Simulation summary

- tetragonal PtCu in P4/mmm: DFT (PBEsol) volume per atom 13.3 Å³/atom
- tetragonal MnAgCuSiTe4 in I-4: DFT (PBEsol) volume per atom 27.7 Å³/atom
- orthorhombic Al2NiAu2Zr3Mg in Amm2: AM05 volume per atom 17.7 Å³/atom
- orthorhombic AlLaSe2 in Pmn21: DFT (PBEsol) volume per atom 23.4 Å³/atom
- hexagonal In2Pt3Sr in P6/mmm: HSE06 hybrid DFT volume per atom 21.0 Å³/atom
- orthorhombic AlGa6AsSb6 in Imm2, uniaxial strain ε = +0.5% along [100]: DFT (PBEsol) volume per atom 27.7 Å³/atom
- rhombohedral In2Zn2CdO6 in R3m, (11-20)-plane biaxial strain: +1.5%: r2SCAN meta-GGA volume per atom 13.6 Å³/atom
- half-Heusler LiAlSn in F-43m: PET-MAD-S 1.6 (machine-learned potential) volume per atom 22.0 Å³/atom
- tetragonal Sn2Pb2In4K3Rb in I4mm: HSE06 hybrid DFT volume per atom 35.2 Å³/atom
- rhombohedral Al7P2As3Sb2 in R3m: HSE06 hybrid DFT volume per atom 23.9 Å³/atom
- rhombohedral CSi7 in R3: PET-OMAD-S (machine-learned potential) (remark: doubtful: the cells may differ in a second way, such as a distortion that only some of them made, so their differences needn't come from the stated change) volume per atom 15.2 Å³/atom
- Sr3CaCl8 in Pm-3m: TPSS volume per atom 28.0 Å³/atom